Simulation summary

Calculations on Nb4Co2C (Fd-3m) with r²SCAN yield an E_f of -0.3 eV/atom.

Calculations on PtHg (P4/mmm) with r²SCAN yield an E_f of 0.0 eV/atom.